With PBEsol, we obtain for W_Ta (15-fold site) in rhombohedral Ta7Ir6 (space group R-3m, No. 166) (on 1 of 28 sublattice sites) an electronic density of states near the Fermi level (within about 0.4 eV) of 0.798 states/eV per atom.
With HSE06, we obtain for HfTiZr4Ga4 (space group P4/m) a net magnetization of 0.42 μB per atom.
Calculations on a (10-11) surface slab of AuAg4 (~10 Å thick ({733} of the parent cubic lattice), outermost Ag replaced by In) with HSE06 yield an E_vac − E_F of 4.23 eV.
With LDA, we obtain for orthorhombic RbHg2InTe4 (space group I222, No. 23) (remark: doubtful: it includes the strain energy of another functional's geometry) a formation energy per atom of -0.33 eV/atom.